First-principles data

methylated a-SiO2 slab modeling SiOCH, bearing 2.8 Si-CH3 groups and 1.4 OH groups per nm², methoxo(methyl)bis(methylcyclopentadienyl)hafnium adsorbed, in-plane cell area 1.45 nm² / r2SCAN+rVV10 (remark: not checked against measurements; one patch of a glass that a learned potential made; the slab may have a lower form) / non-dissociative adsorption energy (negative if bound): -1.08 eV
bare W(110) slab, H2O adsorbed on a full inhibitor layer of butanethiol (bound by BuSH → C4H9* + S* + ½ H2; 2.7 per nm²), in-plane cell area 1.48 nm² / rev-vdW-DF2//r2SCAN+rVV10 (remark: r2SCAN+rVV10 missed its lab check on layers' densities and losses; includes a rearrangement of the surface) / non-dissociative adsorption energy (negative if bound): -0.45 eV
a-Si3N4 with an areal density of 4.3 per nm² for NH2 and 4.3 per nm² for NH, Mo(CO)6 adsorbed on a full inhibitor layer of butanoic acid (bound by nPrCOOH + NH2* → C4H7O2* + NH3; 4.3 per nm²), in-plane cell area 1.16 nm² / optB88-vdW//r2SCAN+rVV10 (remark: not checked against measurements; one patch of a glass that a learned potential made; the slab has a lower form) / non-dissociative adsorption energy (negative if bound): -0.67 eV
bare Ru(0001) slab, tricarbonyl(trimethylenemethane)ruthenium adsorbed on a full inhibitor layer of 2,2,6,6-tetramethyl-3,5-heptanedione (enol) (bound by Hthd → C11H19O2* + ½ H2; 1.9 per nm²), in-plane cell area 1.57 nm² / r2SCAN+rVV10 (remark: not checked against measurements; the adsorbed precursor has a lower state, perhaps behind a barrier) / non-dissociative adsorption energy (negative if bound): -0.60 eV
amorphous Al2O3 with 7.2×10¹⁴ OH/cm², isopropoxodimethylaluminium adsorbed on a full inhibitor layer of aniline (bound by aniline + OH* → C6H6N* + H2O; 4.5 per nm²), in-plane cell area 1.11 nm² / rev-vdW-DF2//r2SCAN+rVV10 (remark: not checked against measurements; one patch of a glass that a learned potential made; the slab has a lower form) / non-dissociative adsorption energy (negative if bound): -0.46 eV
TiN(100) (clean surface), TiCl4 adsorbed on a full inhibitor layer of butanethiol (bound by BuSH → C4H9S* + ½ H2; 5.6 per nm²), less one molecule per cell,, in-plane cell area 1.78 nm² / optB88-vdW//r2SCAN+rVV10 (remark: not checked against measurements; its electronic state is in doubt; the reference layer relaxed to a lower form) / non-dissociative adsorption energy (negative if bound): -0.58 eV